Computed values

(101) surface of α-cristobalite SiO2 with 4.9 Q³ silanols/nm², band of the rock of CH3 bonded to C (mixed with the Si-O stretch of O bonded to Mo and Si; Mo-O stretch of O bonded to Mo and Si; the lower in wavenumber of 2 such; one mode per cell) at the reacting site after the step O-MoCl4* + AlEt3 → O-MoEtCl3* + AlEt2Cl (earlier: MoCl5 binds at O-H and loses Cl as HCl), cell area 1.6 nm² by rev-vdW-DF2 (remark: such values missed their lab check in r2SCAN+rVV10; the product may have lower forms) → harmonic frequency 889 cm⁻¹
HfO2 (amorphous, surface OH: 6.7 nm⁻²), band of the antisymmetric Mo-O stretch of O bonded to Hf and Mo (one mode per cell) at the reacting site after the step O-H* + MoO2Cl2 → O-MoO2Cl* + HCl, cell area 1.2 nm² by GGA-PBEsol (remark: not checked against measurements; one small patch, and a learned potential made the glass; the product may have lower forms; rough, from few k-points) → sum of the two in-plane components of the infrared intensity per cell 560 km/mol